compound; case; theory; remark; result
HBr on am-SiO₂ with a surface OH concentration of 4.1×10¹⁴ cm⁻²; adsorbed without dissociation, 0.69/nm²; RPA+rSE@PBEsol//r²SCAN+rVV10; "not checked against measurements; one small patch, and a learned potential made the glass; the surface is metastable, as it has a lower form"; ΔE_ads (negative means binding) -0.37 eV
MoO2(acac)2 adsorbed on Mo(110) precovered with 11.4 Si per nm²; 1.75 nm² cell, acac: acetylacetonate; optB88-vdW//rev-vdW-DF2; the same calculation in rev-vdW-DF2 missed its lab check on clean surfaces; binding energy to the surface (negative if bound) -3.35 eV
GeMe4 adsorbed on hydroxylated α-Al2O3(0001), with 15.3 bridging OH per nm²; adsorbed without dissociation, 0.73/nm²; rev-vdW-DF2//r²SCAN+rVV10; not checked against measurements; ΔE_ads (negative means binding) -0.39 eV
SiMe2(NMe2)2 adsorbed on fluorinated monoclinic HfO2(-111), with 18.3 F per nm²; adsorbed without dissociation, 0.76/nm²; RPBE-D3//r²SCAN+rVV10; "not checked against measurements; the surface is metastable, as it has a lower form; a bond of the surface opens"; ΔE_ads (negative means binding) -2.27 eV
Mo(NMe2)4 adsorbed on hydroxylated anatase TiO2(001), with 4.7 terminal OH per nm²; adsorbed without dissociation, 0.78/nm²; RPBE-D3//r²SCAN+rVV10; "not checked against measurements; the gap nearly closes, so it's sensitive to the cell and method; the real surface's reconstruction is left out"; ΔE_ads (negative means binding) -1.01 eV
SiH₃Cl adsorbed on silicon (100)-(2×1) terminated with one H per dimer atom; adsorbed without dissociation, 0.85/nm²; HSE06-D3//r²SCAN+rVV10; not checked against measurements; ΔE_ads (negative means binding) -0.39 eV
AlMe2Cl adsorbed on bare Ge(100), with buckled dimers (p(2×2)); adsorbed without dissociation, 0.78/nm²; r²SCAN+rVV10; "this method missed its lab check; counts from the monomer, though the vapour can be largely dimers; at best metastable, as a reacted form is lower in r2SCAN+rVV10"; ΔE_ads (negative means binding) -1.53 eV
MeSH adsorbed on bare NiSi(010), in the setting Pnma, whose b is the shortest axis; coverage 0.89 per nm², intact; vdW-DF2; "not checked against measurements; the thin slab distorts; the surface is metastable, as it has a lower form; at best metastable, as a reacted form is lower in r2SCAN+rVV10"; ΔE_ads (negative means binding) -0.52 eV